| Compound | Symmetry | Theory | Result |
|---|---|---|---|
| Al2 La8 Sn1 | Immm, orthorhombic | DFT (r2SCAN) | per-atom electron population of the occupied Sn(5s) states 1.3; DOS-weighted average of E − E_F over occupied Sn 5s states -7.26 eV; per-atom electron population of the occupied Sn(5p) states 2.8; DOS-weighted average of E − E_F over occupied Sn 5p states -2.08 eV |
| Ca1 O6 Re1 Sr2 | P21/c, monoclinic | DFT (r2SCAN) | ρλ along the worst axis 583 ×10⁻¹⁶ Ω m²; spin polarization of the current 100 % |
| Bi1 Ce1 Li2 S4 | P2/m, monoclinic | DFT (r2SCAN) | conduction-band density-of-states effective mass 1.4 m_e; conduction band effective density of states N_c at 300 K 4.2e+19 per cm³; CB1–CB2 separation within the CBM spin channel 0.24 eV; energy separation to the opposite-spin conduction band minimum 0.01 eV; hole mass 41 m_e; hole DOS mass m_dh 15 m_e |
| YTi | Pbcm | DFT (r2SCAN) | density of electronic states at ε_F 0.18 per eV per atom |
| Cu1 Zr3 | Cmcm, orthorhombic | DFT (r2SCAN) | Cu-site V_zz 4.94 ×10²¹ V/m²; asymmetry parameter of the electric field gradient at Cu 0.17; magnitude of e²qQ/h at the Cu site 26.3 MHz; max. NQR freq. (Cu) 13.2 MHz |
| Ag1 Ba1 Pd1 Sb2 | P4/nmm, tetragonal | r²SCAN+rVV10 | imaginary part of the dielectric constant due to interband transitions at 3 eV 11; imaginary part of the dielectric constant due to interband transitions at 5 eV 7.2 |
| La2 Mn2 O3 Se2 | I4/mmm, tetragonal | DFT (r2SCAN) | mean atomic volume 18 A^3/atom |
| La3SmN4 | P2/c | DFT (r2SCAN) | conduction-band density-of-states effective mass 0.63 m_e; conduction band effective density of states N_c at 300 K 1.2e+19 per cm³; energy difference between the first and second conduction bands 0.00 eV; hole mass 0.76 m_e; hole DOS mass m_dh 2.6 m_e; N_v at 300 K 1.1e+20 per cm³ |